{"compound": "hexagonal SiC (4H, P6₃mc) with 3.0×10²¹ Bi atoms/cm³ occupying 6.25% of the C positions", "system": "r2SCAN cell dimensions of the dopant-free crystal, periodic neutral dopants, h site 4-fold coordinated by Si, local point group 3m, spin-orbit effects excluded", "method": "r²SCAN", "remark": "not checked against measurements; another form is close in energy, and other methods may prefer it; the conduction band edge is ill-defined", "shift on doping of the fourth-lowest level into which the conduction band edge splits (minority spin) [eV]": 0.214, "spectral weight of the fourth-lowest level into which the conduction band edge splits (minority spin) [%]": 13, "shift on doping of the fifth-lowest level into which the conduction band edge splits (minority spin) [eV]": 0.389, "spectral weight of the fifth-lowest level into which the conduction band edge splits (minority spin) [%]": 34}
{"compound": "hexagonal SiC (4H, P6₃mc) with 3.0×10²¹ Ga atoms/cm³ occupying 6.25% of the Si positions", "system": "r2SCAN cell dimensions of the dopant-free crystal, periodic neutral dopants, h site 4-fold coordinated by C, local point group 3m, spin-orbit effects excluded", "method": "HSE06 on r2SCAN geometries", "remark": "not checked against measurements; another form is close in energy, and other methods may prefer it; its carriers are neither clearly free nor bound", "shift on doping of the fourth-lowest level into which the conduction band edge splits (minority spin) [eV]": 0.442, "spectral weight of the fourth-lowest level into which the conduction band edge splits (minority spin) [%]": 8}
{"compound": "2H-WS2 (P63/mmc) containing 2.3×10²¹ cm⁻³ substitutional Cl_S defects (6.25% of S sites)", "system": "bulk layered structure, periodically repeated neutral impurities, r2SCAN+rVV10 lattice of the pure host, spin-orbit coupling not included", "method": "LAK on r2SCAN+rVV10 geometries", "remark": "not checked against measurements; dopant states pin the Fermi level, so the carrier count is an estimate", "shift on doping of the fourth-lowest level into which the conduction band edge splits (majority spin) [eV]": 0.123, "spectral weight of the fourth-lowest level into which the conduction band edge splits (majority spin) [%]": 10}
{"compound": "hexagonal SiC (4H, P6₃mc) with 3.0×10²¹ Sn atoms/cm³ occupying 6.25% of the Si positions", "system": "r2SCAN cell dimensions of the dopant-free crystal, periodic neutral dopants, h site 4-fold coordinated by C, local point group 3m, spin-orbit effects excluded", "method": "HSE06 on r2SCAN geometries", "remark": "not checked against measurements; another form is close in energy, and other methods may prefer it", "shift on doping of the fourth-lowest level into which the conduction band edge splits [eV]": 0.332, "spectral weight of the fourth-lowest level into which the conduction band edge splits [%]": 9}